Computed values

## VZr₂Hf₂S₁₀ in C2/m
r2SCAN+D3(BJ) results
density of states within about 0.4 eV of the Fermi level: 0.147 states/eV per atom
spin polarisation near the Fermi level: 68.93 %
largest spin moment on one atom: 1.086 μB